{"compound": "Th2AsP", "space_group": "P4/mmm", "method": "PET-MAD-S 1.6 (machine-learned potential)", "energy of mixing from ThP and ThAs in the Pm-3m structure [meV/atom]": 1.401}